Computed values

Hg₃ZnTe₄ (Amm2), pressure: 2 GPa; DFT-r2SCAN (remark: doubtful: the gap is so narrow that the bands may be crossed or inverted); calculated band gap: 0.04 eV
BaLa₃Zn₂ (P4mm); PBEsol+SOC; calculated band gap: 0.00 eV
Zn₂Y (Fd3̄m); DFT (LDA); volume: 17.4 Å³ per atom
Pd₂Ge (P4/nmm); DFT (LDA); volume: 14.8 Å³ per atom